{"formula": "tetragonal Y2MgMnC", "sg": "P4/mmm, no. 123", "xc": "r2SCAN", "remark": "With all its spins parallel, the crystal lies 181 meV per spin above this order in r2SCAN, which is far more than in the model. So its spins don't follow the model, and none of these values can be relied on", "Curie–Weiss θ [K]": 56}
{"formula": "cubic TaCoIrZn", "sg": "F-43m, no. 216", "xc": "r2SCAN", "Curie–Weiss θ [K]": 209}
{"formula": "hexagonal EuAgP", "sg": "P6_3/mmc, no. 194", "xc": "r²SCAN+U", "Curie–Weiss θ [K]": 5.2}
{"formula": "orthorhombic Bi2ScIrO8", "sg": "Cmmm, no. 65", "xc": "r2SCAN", "Curie–Weiss θ [K]": -2.0}
{"formula": "orthorhombic LaCoZn2", "sg": "Cmcm, no. 63", "xc": "r2SCAN", "Curie–Weiss θ [K]": 69}
{"formula": "C3H5Cl3MnN2", "sg": "C2/c", "xc": "r²SCAN+rVV10", "Curie–Weiss θ [K]": -14}
{"formula": "orthorhombic FeOTe", "sg": "Pmma, no. 51", "xc": "r2SCAN", "Curie–Weiss θ [K]": -573}
{"formula": "cubic Sr2Ir2O7", "sg": "Fd-3m, no. 227", "xc": "r2SCAN", "Curie–Weiss θ [K]": 15}
{"formula": "orthorhombic Ti2ZnIn2", "sg": "Cmmm, no. 65", "xc": "r2SCAN", "remark": "With all its spins parallel, the crystal lies 7.0 meV per spin above this order in r2SCAN, which is far more than in the model. So its spins don't follow the model, and none of these values can be relied on", "Curie–Weiss θ [K]": 260}
{"formula": "cubic V6PdAs", "sg": "Pm-3, no. 200", "xc": "r2SCAN", "Curie–Weiss θ [K]": 47}
{"formula": "rhombohedral Sc4CoCu2Zn", "sg": "R-3m, no. 166", "xc": "r2SCAN", "Curie–Weiss θ [K]": 109}
{"formula": "tetragonal Hf2ZrFe3", "sg": "P4/mmm, no. 123", "xc": "r2SCAN", "Curie–Weiss θ [K]": 174, "magnon bandwidth [meV]": 380, "fastest spin-wave speed [km/s]": 75}
{"formula": "cubic TaCo4Zn", "sg": "F-43m, no. 216", "xc": "r2SCAN", "Curie–Weiss θ [K]": 1170}
{"formula": "monoclinic Sc8NiSn2", "sg": "C2/m, no. 12", "xc": "r2SCAN", "Curie–Weiss θ [K]": 78}
{"formula": "Zr4FePt", "sg": "P4/mcc", "xc": "r2SCAN", "Curie–Weiss θ [K]": 298}
{"formula": "Ca2IrN2", "sg": "I4/mmm", "xc": "r2SCAN", "Curie–Weiss θ [K]": 25, "magnon bandwidth [meV]": 116, "fastest spin-wave speed [km/s]": 28}